LuCuO3 (Pbcm) | r²SCAN+U+rVV10 with independent particles and r²SCAN+U+rVV10's gap, at long wavelengths | independent-particle birefringence Δn in the long-wavelength limit 0.580 | static refractive index in the independent-particle approximation 2.83
AcGaO3 (R-3c) | DFT (r2SCAN) | calculated energy band gap 3.85 eV
ZrZn3 (P63/mmc) | DFT (PBEsol) | volume per atom 15.7 Å³ per atom
WMo3 (Fm-3m) | r²SCAN, from the Fermi surface | directionally averaged Drude plasma energy 7.37 eV
Fe3PdAs8 (P2/m) | DFT (r2SCAN) | maximum local magnetic moment 1.57 μ_B | saturation magnetic polarisation Js 0.01 T | absolute value of the spin polarization at EF 47 %
CeHf7O16 (P1) | hybrid DFT (HSE06) | clamped-ion dielectric permittivity ε(∞) 4.57 | lowest zone-centre optical mode frequency 95 cm-1 | ω_max(Γ) with LO–TO splitting 778 cm-1
TlPbLaSi3O9 (P-1) | DFT (r2SCAN) | magnetization M 0.00 Bohr magnetons per atom
Sr2NiIr2 (Immm) | DFT (r2SCAN) | calculated energy band gap 0.00 eV
Te4I (R-3m) | DFT (r2SCAN) | RMS Fermi velocity vF,rms 9.51 10⁵ m/s | plasma frequency along the a axis 7.24 eV | ħω_p,b 7.24 eV | c-axis plasma frequency 5.36 eV
K2Ba7(O2)8 (P-1), (12-1) surface | DFT (r2SCAN) | surface energy 0.31 J/m^2
Pb4Bi3 (14-50) (R-3) | r²SCAN+rVV10 | surface energy 0.48 J/m^2
CoSn3F3 (Pm-3m) | r²SCAN+rVV10 | volume per atom 17.0 Å³ per atom
Ca6AgIn2 (P42/mnm) | linear response in r²SCAN | total EPC strength 0.13
BiRh2AsTe2 (1 0 0) (P2_1) | r²SCAN+rVV10 | surface energy 1.02 J/m^2
chalcopyrite BeSnAs2 | hybrid DFT (HSE06) | calculated energy band gap 1.33 eV
francium hydride (P6_3/mmc) | DFT (r2SCAN) | ε_elec from r2SCAN 2.70
Ta5As4 (I4/m) | the bands' velocities (r²SCAN, with PBEsol's spin-orbit correction) | ωp (r2SCAN + SOC correction, if any) 2.32 eV
Mn2PdAl2B2 (Cmmm), double counting: fixed, bands: r2scan, kelvin: 600 | r²SCAN+DMFT at 600 K with a fixed double counting | relative change in ρ at one-tenth of the assumed scattering rate 40 % | electronic thermal conductivity κe in the paramagnetic state at 600 K from DMFT 14.8 W/(m K)
sulfur dioxide (Aea2) | BSE on r²SCAN | S K-edge linear dichroism 0.86 Mb | BSE core-exciton binding energy of the first S K-edge peak 6.3 eV
Ni3GaTe2 (R3m) | DFT (r2SCAN) | e-ph-limited resistivity at 300 K, minimised over current direction 14.81 μΩ cm
SrPt2As2 (P2_1/c), temperature: 600, bands: hse06, carriers: electrons, doping: 19 | phonons at Γ and the response to a field (r²SCAN) | static dielectric constant used in AMSET 22.0 | effective polar phonon energy 14 meV
Hf3O3N2 (R-3m) | G0W0 from r²SCAN | calculated target G0W0 bandgap for the scissors-shifted spectrum 4.05 eV | calculated G₀W₀ quasiparticle band gap 4.05 eV
BaOs4Si4 (I4/m) | DFT (r2SCAN) | volume per atom 17.4 Å³ per atom
AgTe3 (Im-3m), wavelength: 633, thickness: 10 | r²SCAN+rVV10 | reflectance difference between polarizations at 633 nm 0 points